## Ti3TaCoAl5 in P4mm, (110) surface, 5.9 Å film
r²SCAN results
remark: doubtful: the cells may be in different spin or electronic states, so their differences needn't come from the stated change
surface energy: 2.02 J/m2

## (001) Ba₂MgO₃ surface in C2/c, 18.7-Å-thick slab
GGA-PBEsol results
surface energy: 0.73 J/m2

## (101) EuFe₂P₂ surface in I4/mmm, 10.6-Å-thick slab
GGA-PBEsol results
surface energy: 2.02 J/m2

## (010) laurionite-type HPbOI surface, 8.3-Å-thick slab
GGA-PBEsol results
surface energy: 0.26 J/m2

## (110) SnSi₃C₂Ge₂ surface in Fmm2, 9.8-Å-thick slab
GGA-PBEsol results
surface energy: 0.93 J/m2

## (110) V₂Sn surface in I4/mmm, 6.9-Å-thick slab
PET-OMat-S (machine-learned potential) results
surface energy: 1.33 J/m2

## (010) Ti₄MoBi surface in C2/m, 3.4-Å-thick slab
MACE-MPA-0 (machine-learned potential) results
surface energy: 1.51 J/m2

## (010) Cu₂SiTe₃ surface in Cc, 18.7-Å-thick slab
GGA-PBEsol results
surface energy: 0.42 J/m2